Simulation summary

gas-phase electron-impact dissociative ionization LaBr + e⁻ → La⁺ + Br + 2e⁻ by r2SCAN-D4//ωB97X-D3(BJ) (remark: not checked against measurements; includes a large, rough spin-orbit shift; a ground state's spin is unsure; an atom's spin-orbit lowering may be too small) -> thermochemical threshold at 0 K 10.03 eV
amorphous InGaZnO4 of low density (5.24 g/cm³), O atom (bonded to 1 In and 2 Ga; 2.74 Å from the defect) at an O vacancy holding two H (charge 0; as two H on metals; the missing O was bonded to 2 In and 1 Ga; nearest metals Ga at 1.8 Å, In at 2.3 Å, In at 2.4 Å, Ga at 3.2 Å and Ga at 3.4 Å) by HSE06 on r2SCAN geometries (remark: such values missed their lab check; a learned potential made the glass) -> C_Q(¹⁷O) 5.00 MHz